{"formula": "platinum palladium silicide PtPdSi2", "sg": "No. 26", "xc": "DFT (PBEsol)", "volume [Å³/atom]": 15}
{"formula": "Ca4PBiO", "sg": "No. 107", "case": "+0.5% biaxial strain parallel to (100)", "xc": "optB88-vdW", "volume [Å³/atom]": 25}